Within band alignment (HSE06, as a correction to r2SCAN), the (010) surface of Pr₂CsTe₂I₃ in Cmcm, No. 63 (against: GaAs) (remark: 4f levels left out) is found to have an E_CBM − E_CBM(GaAs) at the HSE06 level of 1.09 eV, a HSE06 hole injection barrier from GaAs of 0.19 eV and a HSE06 limiting barrier height for carriers from GaAs of 0.19 eV.